Computed values

r2SCAN-D4/SMD//B3LYP-D4 predicts that the aqueous cleavage of the Si-O bond of Si(CH2NH2)(OH)2-OSiH3 (a cluster model of a low-k film or a silane's monolayer) by water (helped by H3PO4) (3 further explicit waters, etchant at 1 mol/L, associative path) (remark: this method missed its lab check) has a Gibbs energy of the product complex relative to the separated reactants (25 °C) of -36.2 kJ/mol.